Calculated properties

Compound  Symmetry  Case  Method  Remark  Result  measured
SrGaP  P3m1  -  r²SCAN  -  enthalpy of formation -0.81 eV atom⁻¹  -
TiWMoIr  F-43m  -  TPSS  -  average volume per atom 15.2 Å³ per atom  -
B2 RuAl  Pm-3m  -1% biaxial strain in the (110) plane  LDA  -  DOS within ~0.2 eV of E_F 0.743 states/eV per atom; Fermi velocity averaged over the Fermi surface 5.877 10⁵ m/s; ħω_p (directional average) 8.082 eV; directionally averaged resistivity–mean free path product 5.434 10⁻¹⁶ Ω m²; strain-induced change in total energy 3.798 meV atom⁻¹; average in-plane stress (tensile positive) -4.689 GPa  -
Na2BaO2  P-3m1  -  r²SCAN  -  mean κ_lat (T = 300 K) 3.208 W/(m K); basal-plane (⊥ c) lattice thermal conductivity at room temperature 3.493 W/(m K); c-axis lattice thermal conductivity at room temperature 2.638 W/(m K); directionally averaged lattice thermal conductivity at room temperature without isotope scattering 3.213 W/(m K)  -
Ba2IrNiO6  Fm-3m  +3% biaxial strain in the (001) plane  HSE06  -  calculated E_gap 1.59 eV  -
MgScYAl  F-43m  -  PET-OMAD-S (machine-learned potential)  -  average volume per atom 22.2 Å³ per atom  -
LiAuS  Cmcm  -  LDA  without LO-TO splitting  ω_max(Γ) 406 cm-1  -
cubic perovskite CaFeO3  -  -  HSE12  -  magnetization M 0.80 μB/atom  -
Hf3TeSe  Cmcm  -  HSE12s  -  DOS within ~0.4 eV of E_F 0.311 states/eV per atom  -
CoSn2  Fm-3m  +1% biaxial strain in the (001) plane  SCAN+rVV10  -  calculated E_gap 0.00 eV  -
ZrSn3Te5Se3  P1  -  OFR2  doubtful: it includes the strain energy of another functional's geometry  excess enthalpy over a mechanical mixture of P2/m ZrSn3Se8 and P2/m ZrSn3Te8 3.150 meV atom⁻¹  -
Cr3Al  Fm-3m  -  GGA-PBEsol  doubtful  DOS within ~0.2 eV of E_F 0.537 states/eV per atom; Fermi velocity averaged over the Fermi surface 1.933 10⁵ m/s; spin polarization around the Fermi energy -17.87 %; largest local spin magnetic moment μ_spin 1.907 μB  -
CuBSSe  I212121  -  GGA-PBEsol  -  static dielectric constant ε_0 10.4  -
Sr2Pd3Ge  R-3m  -  SevenNet-l3i5 (machine-learned potential)  -  enthalpy of formation -0.69 eV atom⁻¹  -
SrPbNb2O8  C2/m  -  SevenNet-0 (machine-learned potential)  -  softest optical mode frequency at q = 0 (negative if unstable) 65.44 cm-1  -
rhombohedral Bi  -  -1.5% uniaxial strain along [1-100]  r²SCAN  -  softest optical mode frequency at q = 0 (negative if unstable) 88.34 cm-1  -
Ag2ZnSiS2Se2  C2  -  GGA-PBEsol  -  average volume per atom 21.7 Å³ per atom  -
TiTaMo2  F-43m  -  GGA-PBEsol  -  softest optical mode frequency at q = 0 (negative if unstable) 166.5 cm-1; λ 0.589; electron mean free path at room temperature 4.901 nm  -
Co3PtN  Pm-3m  -1% biaxial strain in the (001) plane  SevenNet-0 (machine-learned potential)  without LO-TO splitting  ω_max(Γ) 424 cm-1  -
K2Li2TiS4  C222  -  r²SCAN  -  ρ_calc 2.045 g/cm³; mean nearest-neighbour distance 2.546 angstrom; lattice parameter a 5.856 angstrom; b-axis lattice constant 12.77 angstrom; unit-cell parameter c 5.823 angstrom; S-site bond length averaged over the 3 nearest neighbours 2.381 angstrom  -
VWCuPt  Pmmm  -  r²SCAN  -  DOS within ~0.2 eV of E_F 0.943 states/eV per atom; Fermi velocity averaged over the Fermi surface 3.602 10⁵ m/s; ħω_p (directional average) 5.563 eV; directionally averaged resistivity–mean free path product 6.908 10⁻¹⁶ Ω m²  -
LaSeS  Cm  -  GGA-PBEsol  -  average volume per atom 26.9 Å³ per atom  -
SiSe2  I-42d  +2.4% biaxial strain in the (001) plane  HSE03  -  calculated E_gap 3.26 eV  unstrained SiSe2 (phase not stated): band gap 2.4 eV
LaAuS2  Pmma  -  r²SCAN  -  enthalpy of formation -1.54 eV atom⁻¹  -